Calculated properties

At the r²SCAN+rVV10 level, the reaction O-AlMe(OiPr)* + O3 → O-AlMe(OCMe2-OOOH)* (oxidant's insertion; following O-H* + AlMe2(OiPr) → O-AlMe(OiPr)* + CH4; the grafted Al is bonded to one O and one OH of the surface) on α-phase Al2O3(0001) surface after hydroxylation, with an areal density of bridging OH of 15.3 nm⁻² (surface supercell of 1.37 nm²) shows a ZPE(TS) − ZPE(separated reactants) of -0.06 eV and a ZPE contribution to the overall reaction energy, from the separated reactants to the product of 0.10 eV.

At the rev-vdW-DF2 level, the band of the O-H stretch of OH bonded to Hf (the 3rd highest in wavenumber of 3 such; one mode per cell) at the reacting site before the step Hf-O-H* + Zr(NMe2)4 → Hf-O-Zr(NMe2)3* + HNMe2 (earlier: HfCl4 binds at O-H and loses Cl as HCl, then H2O replaces the grafted group's Cl with OH, releasing HCl (three times)) on hydroxylated (101) face of α-cristobalite SiO2 with 4.9 OH nm⁻² present as single silanols (simulation cell of 1.6 nm²) shows an average bond length for the stretching mode of 0.973 Å.

At the r²SCAN on HSE06 geometries level, osmium at the magnesium position (Os_{Mg}) in B1 magnesium monoxide (charge +3, spin 3/2, about Oh symmetry, nucleus: O with 6 Mg at 2.08 to 2.14 Å, 3.6 Å from the atom with the most spin, mean of 8 alike) (remark: in a test radical the isotropic part was over 25% off the all-electron value) shows a ¹⁷O hyperfine coupling (Axx + Ayy + Azz)/3 of -0.53 MHz and an anisotropic part b of the ¹⁷O hyperfine interaction (A∥ = a_iso + 2b) of -0.25 MHz.

At the ωB97M-V/SMD//B3LYP-D4 level, the cleavage of the Al–P bond by H3PO4 in water for the Al(OH)2(H2O)-PH2 cluster model of AlP (3 additional explicit water molecules, 1 M etchant, pathway in which the metal first binds the incoming group) (remark: this method missed its lab check; includes the metal's uptake of water; the metal may hold too few waters) shows an E_rel(Int3) vs. separated reactants, bond unbroken, new non-aqua group on the metal of -170.7 kJ mol⁻¹, a TS4 electronic energy relative to infinitely separated reactants (Al-P bond scission) of -167.1 kJ mol⁻¹ and a product complex (PC) electronic energy relative to infinitely separated reactants of -191.3 kJ mol⁻¹.

At the DFT-PBEsol level, the band of the symmetric Si-C stretch of CH3 bonded to Si (mixed with the symmetric Si-O stretch of O bonded to two Si; one mode per cell) at the reacting site after the step O-H* + SiMe3(NMe2) → O-SiMe3* + HNMe2 on Si(100)-(2×1) surface made up of H–Si–Si–OH dimers with all OH groups on one side of the row (simulation cell of 1.2 nm²) (remark: not checked against measurements; the product may have lower forms; rough, from few k-points) shows an infrared band strength per cell, summed over the two in-plane axes of 2.8 km/mol.

According to optB88-vdW on rev-vdW-DF2 geometries, an ordered monolayer of the amine C10H6F17N (R-NH2 → RNH2*, R = 1H,1H,2H,2H-perfluorodecyl) on bare Ta(110) (remark: not checked against measurements; a small difference, which magnifies errors) has an energy change per molecule added on taking the packing density from 2.61 to 3.26 per nm² (negative if energy is released) of -1.8 eV and an energy change per molecule added on taking the packing density from 3.26 to 3.72 per nm² (negative if energy is released) of -2.7 eV.

According to DFT-r2SCAN, an O atom (bonded to 2 Ga and 2 Zn; 2.94 Å from the defect) at an O vacancy holding one H (charge +1; as H on metal; the missing O was bonded to 1 Ga and 2 Zn; nearest metals Zn at 1.7 Å, Zn at 2.0 Å, Ga at 2.9 Å, Ga at 3.0 Å and Ga at 3.4 Å) in amorphous Ga-Zn oxide (Ga:Zn = 1:1) (remark: not checked against measurements; a learned potential made the glass; without the cell's charged background, about 0.2 eV higher per unit of positive charge; with the core hole its sign may differ) has an O 1s binding energy shift in the initial-state approximation, relative to the O mean in the pristine film of 0.89 eV and a change in the atom's initial-state O 1s binding energy on introducing the defect of 0.01 eV.

According to r²SCAN+rVV10, sphalerite-structure AlN:(Sr,Si) with 12.5 at.% Sr and 12.5 at.% Si relative to all cations (fully relaxed Al36Sr6Si6N48 supercell, one special quasi-random structure) has an effective coordination number around Al of 3.9, an average bond distance of Al to its bonded neighbors of 1.904 Å, an effective coordination number around Si of 3.8, an average bond distance of Si to its bonded neighbors of 1.777 Å, an effective coordination number around Sr of 4.0 and an average bond distance of Sr to its bonded neighbors of 2.357 Å.

According to binary-encounter-Bethe (BEB) theory on G0W0 levels//ωB97X-D3(BJ), gaseous Ta(O)H (name: hydridooxotantalum) (remark: not checked against measurements; a ground state's spin is unsure) has a total ionization cross section at an incident electron energy of 8 eV of 0.0187 Å², a total ionization cross section at an incident electron energy of 10 eV of 0.496 Å², a total ionization cross section at an incident electron energy of 12 eV of 1.03 Å², a total ionization cross section at an incident electron energy of 15 eV of 2.41 Å², a total ionization cross section at an incident electron energy of 20 eV of 4.26 Å² and a total ionization cross section at an incident electron energy of 30 eV of 6.31 Å².

According to rev-vdW-DF2//r²SCAN+rVV10, the etch step (*N)2HfF2 + HF(g) → (*N)HfF3 + *NH (HF breaking the Hf-N back bond; once the site has reacted with 1 HF; Hf in place of the reacting Si atom; the site also has a dative bond to *NH; the site also has a dative bond to *NH2) on β-Si3N4(0001) with a mixed termination of 6.0 NH2 nm⁻² and 6.0 NH nm⁻² (in-plane cell area of 1.50 nm²) (remark: not checked against measurements; other bonds change too) has a reaction energy ΔE at the best site identified (product minus isolated reactants) of -1.38 eV.

According to r²SCAN on HSE06 geometries, yttrium at the hafnium position next to lanthanum at the hafnium position (Y_{Hf}–La_{Hf}) in ferroelectric orthorhombic hafnium(IV) oxide (charge -1, spin 1/2, about C1 symmetry, nucleus: O with 3 Hf at 2.11 to 2.24 Å and 1 La at 2.43 Å, 4.59 Å from the atom with the most spin) (remark: this charge is never the stable one; the electron may be partly the host's own) has a ¹⁷O quadrupolar coupling constant CQ of -1.54 MHz and a Voronoi atomic spin population ρ of 0.022 electrons.

According to rev-vdW-DF2, Hf(HF)NF3 adsorbed on Hf/N-terminated HfN(100) (remark: this method missed its lab check) has a formation energy referenced to solid Hf and gas-phase HF, NH3 and H2 of -9.07 eV.

According to transition-state theory on rev-vdW-DF2//r²SCAN+rVV10, the reaction B(C2H5)3(g) + H* → B(C2H5)2* + C2H6(g) (exchange with a surface group; the molecule's C atom bonds to the surface group's H atom, and the rest of the molecule stays on the surface) at a surface Ga atom on H-covered GaN(0001) (H on three top atoms in four, 1.05 nm² cell) (remark: not checked against measurements; a lower path may exist) has a log10 of the rate constant in s⁻¹ from the adsorbed state at 700 °C of 4.3, a log10 of the rate constant in s⁻¹ from the adsorbed state at 900 °C of 5.7 and a log10 of the rate constant in s⁻¹ from the adsorbed state at 1100 °C of 6.7.

According to LAK on r²SCAN geometries, a Ga atom (bonded to 4 O; 2.76 Å from the defect) at interstitial H (charge -1; as a hydroxyl; nearest metals Ga at 2.4 Å, In at 2.6 Å, Ga at 2.8 Å, In at 3.0 Å and In at 3.1 Å) in amorphous In-Ga oxide (In:Ga = 2:1) (remark: such values missed their lab check; a learned potential made the glass; metals trap two of the electrons, and in HSE06 such forms are almost never as stable as charge +1) has a ⁷¹Ga quadrupolar coupling constant C_Q of -16.4 MHz.

At the level of a mean-field microkinetic model on rev-vdW-DF2 (worse than guessing on published processes), thermal ALD of Ni2Al3 on Al-terminated Ni2Al3(10-11) from Ni(iPr-amd)2, then AlH3(N(CH3)3) (doses: 10 Pa for 2 s then 100 Pa for 10 s, with 5 s purges, iPr-amd: N,N'-diisopropylacetamidinate) (remark: this model missed its lab check; the precursor already loosens a ligand as it lands; the model has no sink for the precursor's carbon, so any that stays limits growth; saturation is unsure, as dense layers rebuild the surface; by-products leave only because the model's crowding weakens their binding; growth, off the film's composition, with solid AlN favoured; the co-reactant alone keeps depositing its own metal; not yet steady) shows a net Al loading per cycle at T = 300 °C of 0.00 atoms/nm² and a net Ni loading per cycle at T = 300 °C of 0.23 atoms/nm².

According to DFT-PBEsol, zinc blende ZnS doped with 25% Ca on the cation sites (fully relaxed Zn36Ca12S48 supercell, one special quasi-random structure) (remark: not checked against measurements) has an energy relative to the wurtzite-type (B4) structure of 27.9 meV per formula unit.